Task: estimate the r²SCAN+rVV10 result for cubic Rb3AuO (100) with a tetragonal TiAl (110) overlayer (remark: this method failed a lab check: work of separation).
Answer: interfacial work of separation 2.08 J/m²